First-principles data

When trigonal ordered Hf0.6Zr0.4S0.6Se1.4 (space group P3m1) ((0001) in-plane biaxial strain of +1.5%) is calculated with rVV10, the volume is 25.5 Å³ per atom.
We ran r2SCAN meta-GGA on trigonal TiSiC2 (space group P3m1) and found that its volume is 11.7 Å³ per atom.